With LDA, we obtain for φ-In2Ag (uniaxially strained by +0.75% along [001]) (remark: doubtful: the k-mesh, or the interpolation on it, may be too coarse) an energy difference ΔE with respect to the unstrained lattice of 0.060 meV atom⁻¹ and a uniaxial stress σ (positive in tension) of 0.446 GPa.

Calculations on tetragonal Zn4Li10O9 [P42/nmc] (+1% isotropic strain within the (001) plane) with rigid-ion Morse (force field) yield an energy difference ΔE with respect to the unstrained lattice of 0.680 meV atom⁻¹ and an average of the two in-plane principal stresses (tension taken as positive) of 1.194 GPa.

With SOGGA, we obtain for Ag2HgSnSe4 [Pmn21] (+1% uniaxial strain along [010]) an energy difference ΔE with respect to the unstrained lattice of 0.296 meV atom⁻¹ and a uniaxial stress σ (positive in tension) of 0.362 GPa.

Calculations on Hg3MgS4 [Amm2] (+1.2% shear strain between [001] and [010]) with BEEF-vdW yield an energy difference ΔE with respect to the unstrained lattice of 0.265 meV atom⁻¹ and a shear stress of 0.266 GPa.

Calculations on WS3 [Pm-3m] (-0.5% uniaxial strain along [111]) with GFN1-xTB (tight binding) (remark: doubtful: the k-mesh, or the interpolation on it, may be too coarse) yield an energy difference ΔE with respect to the unstrained lattice of 0.136 meV atom⁻¹ and a uniaxial stress σ (positive in tension) of -0.359 GPa.

Calculations on YCrFeCoC [Pmmm] (-4.5% biaxial strain in the (001) plane, other dimensions held) with PET-OMat-S (machine-learned potential) yield an energy difference ΔE with respect to the unstrained lattice of 61.38 meV atom⁻¹ and an average of the two in-plane principal stresses (tension taken as positive) of -20.16 GPa.

Calculations on Sn4SiCGe4 [P1] (+1% biaxial strain in the (001) plane, other dimensions held) with r²SCAN yield an energy difference ΔE with respect to the unstrained lattice of 2.049 meV atom⁻¹ and an average of the two in-plane principal stresses (tension taken as positive) of 1.536 GPa.

Calculations on orthorhombic Sn4Ir4MgLi [Pmm2] (+0.75% isotropic strain within the (001) plane) with GGA-PBEsol (remark: doubtful) yield an energy difference ΔE with respect to the unstrained lattice of 0.980 meV atom⁻¹.

With rVV10, we obtain for triclinic C10HgMn2O10 [P-1] (+4.5% isotropic strain within the (010) plane) an energy difference ΔE with respect to the unstrained lattice of 3.068 meV atom⁻¹ and an average of the two in-plane principal stresses (tension taken as positive) of 0.597 GPa.

Calculations on rhombohedral LiF2H [R-3m] (+1.5% isotropic strain within the (11-20) plane) with rSCAN yield an energy difference ΔE with respect to the unstrained lattice of 1.453 meV atom⁻¹ and an average of the two in-plane principal stresses (tension taken as positive) of 2.512 GPa.

Calculations on orthorhombic InAlGa4N6 [Cmmm] (uniaxially strained by +1.6% along [001]) with GFN1-xTB (tight binding) yield an energy difference ΔE with respect to the unstrained lattice of 1.691 meV atom⁻¹ and a uniaxial stress σ (positive in tension) of 2.928 GPa.

With PET-MAD-S 1.6 (machine-learned potential), we obtain for tetragonal MgAuPd2 [P42/mmc] (uniaxially strained by +0.5% along [110]) an energy difference ΔE with respect to the unstrained lattice of 0.125 meV atom⁻¹ and a uniaxial stress σ (positive in tension) of 0.475 GPa.

With N12, we obtain for NaCl-type GaN (+1.5% isotropic strain within the (110) plane) an energy difference ΔE with respect to the unstrained lattice of 6.234 meV atom⁻¹ and an average of the two in-plane principal stresses (tension taken as positive) of 7.721 GPa.

With HSE03, we obtain for tetragonal Al4Ga3Ba2Ge [P-4m2] (+3% isotropic strain within the (001) plane) (remark: doubtful) an energy difference ΔE with respect to the unstrained lattice of 13.17 meV atom⁻¹.

Calculations on orthorhombic ZrHfSe10 [Amm2] (-3.6% isotropic strain within the (001) plane) with r2SCAN+rVV10 yield an energy difference ΔE with respect to the unstrained lattice of 29.42 meV atom⁻¹ and an average of the two in-plane principal stresses (tension taken as positive) of -5.324 GPa.

Calculations on tetragonal MoW5Nb4 [P4/mmm] (uniaxially strained by -2.4% along [100], zero transverse strain) with PET-OMat-S (machine-learned potential) yield an energy difference ΔE with respect to the unstrained lattice of 11.92 meV atom⁻¹ and a uniaxial stress σ (positive in tension) of -9.738 GPa.

With SevenNet-0 (machine-learned potential), we obtain for Rh3Ni3Ru2Al8 [P4/mmm] (+0.5% biaxial strain in the (001) plane) an energy difference ΔE with respect to the unstrained lattice of 0.279 meV atom⁻¹ and an average of the two in-plane principal stresses (tension taken as positive) of 0.663 GPa.

Calculations on monoclinic PdPtSi2 [P21/m] (+1.2% isotropic strain within the (010) plane) with PET-OMAD-S (machine-learned potential) yield an energy difference ΔE with respect to the unstrained lattice of 2.024 meV atom⁻¹ and an average of the two in-plane principal stresses (tension taken as positive) of 1.847 GPa.

With AM05, we obtain for trigonal Ga5InAsSb5 [P3m1] (uniaxially strained by +2.4% along [0001], zero transverse strain) an energy difference ΔE with respect to the unstrained lattice of 4.870 meV atom⁻¹ and a uniaxial stress σ (positive in tension) of 2.351 GPa.

With rVV10, we obtain for rhombohedral SnLa2Br2 [R-3m] ((0001) biaxial strain, ε∥ = +2%, ε⊥ = 0) an energy difference ΔE with respect to the unstrained lattice of 6.777 meV atom⁻¹ and an average of the two in-plane principal stresses (tension taken as positive) of 1.445 GPa.

With MACE-MPA-0 (machine-learned potential), we obtain for cubic AlCuAgMn [F-43m] (+2% isotropic strain within the (001) plane) an energy difference ΔE with respect to the unstrained lattice of 2.008 meV atom⁻¹ and an average of the two in-plane principal stresses (tension taken as positive) of 1.216 GPa.

With LDA, we obtain for HgGaCl4 [P-1] (-1.2% uniaxial strain along [100]) an energy difference ΔE with respect to the unstrained lattice of 0.307 meV atom⁻¹ and a uniaxial stress σ (positive in tension) of -0.335 GPa.

With PET-OMAD-S (machine-learned potential), we obtain for spinel Ga2ZnO4 [Fd-3m] (uniaxially strained by +1.6% along [001], zero transverse strain) an energy difference ΔE with respect to the unstrained lattice of 2.008 meV atom⁻¹ and a uniaxial stress σ (positive in tension) of 3.811 GPa.

Calculations on Ba3Sn5 [Cmcm] (+1% biaxial strain in the (001) plane) with GGA-PBEsol yield an energy difference ΔE with respect to the unstrained lattice of 1.316 meV atom⁻¹ and an average of the two in-plane principal stresses (tension taken as positive) of 0.730 GPa.

With PET-OMAD-S+D3(BJ) (machine-learned potential), we obtain for 36H-SiC (-0.5% isotropic strain within the (0001) plane) an energy difference ΔE with respect to the unstrained lattice of 0.945 meV atom⁻¹ and an average of the two in-plane principal stresses (tension taken as positive) of -3.005 GPa.

Calculations on monoclinic GeO2 [C2/m] (uniaxially strained by -0.5% along [001]) with GGA-PBEsol yield an energy difference ΔE with respect to the unstrained lattice of 0.044 meV atom⁻¹ and a uniaxial stress σ (positive in tension) of -0.118 GPa.

With PET-MAD-S 1.6 (machine-learned potential), we obtain for trigonal RaAs2O6 [P-31m] (uniaxially strained by +2.4% along [1-100], zero transverse strain) an energy difference ΔE with respect to the unstrained lattice of 5.491 meV atom⁻¹ and a uniaxial stress σ (positive in tension) of 5.154 GPa.

Calculations on monoclinic NbTaLa2O8 [C2] ((100) biaxial strain, ε∥ = +1.6%, ε⊥ = 0) with SevenNet-l3i5 (machine-learned potential) yield an energy difference ΔE with respect to the unstrained lattice of 5.013 meV atom⁻¹ and an average of the two in-plane principal stresses (tension taken as positive) of 3.320 GPa.

Calculations on a 2D form of ZrHfS2Te2 (uniaxial strain εyy = +1.5%, y in-plane and ⊥ shortest lattice vector) with r²SCAN yield an energy difference ΔE with respect to the unstrained lattice of 1.771 meV atom⁻¹ and a σ2D (uniaxial, tensile positive) of 0.957 N/m.

With r²SCAN, we obtain for In2SbAs [P-4m2] (+1% uniaxial strain along [110], other dimensions held) an energy difference ΔE with respect to the unstrained lattice of 0.615 meV atom⁻¹ and a uniaxial stress σ (positive in tension) of 0.667 GPa.

Calculations on orthorhombic AlGaPAs [Pmm2] ((001) biaxial strain, ε∥ = -3%, ε⊥ = 0) with PET-MAD-S 1.6 (machine-learned potential) yield an energy difference ΔE with respect to the unstrained lattice of 21.26 meV atom⁻¹ and an average of the two in-plane principal stresses (tension taken as positive) of -5.609 GPa.

Calculations on trigonal AlIn3NAs3 [P3m1] (+1.2% isotropic strain within the (0001) plane) with PET-OMat-S (machine-learned potential) yield an energy difference ΔE with respect to the unstrained lattice of 2.580 meV atom⁻¹ and an average of the two in-plane principal stresses (tension taken as positive) of 1.381 GPa.